DFT results

Ta4Nb4MnFe [Cmmm], +1.6% uniaxial strain along [010]
functional: HSE06
average volume per atom: 16.5 Å³ per atom

MoHf3N4 [I4/mmm]
functional: HSE06
average volume per atom: 11.2 Å³ per atom